Calculated properties

CCHCHCHCHCC adsorbed on Mo(110) was studied in r2SCAN+rVV10//rev-vdW-DF2 (remark: the same calculation in rev-vdW-DF2 missed its lab check), where its formation energy (reference species: CH₄(g), H₂(g)) equals 6.03 eV.
CCCC on the (101̄5) surface of ruthenium was studied in RPBE//rev-vdW-DF2 (remark: the same calculation in rev-vdW-DF2 missed its lab check), where its formation energy (reference species: CH₄(g), H₂(g)) equals 6.44 eV.